Computed values

- hexagonal LiSrP in #194, neutral vacant P site, 24-atom supercell, referenced to the pure elements: HSE06 (remark: doubtful: it includes the strain energy of another functional's geometry) formation energy 4.6 eV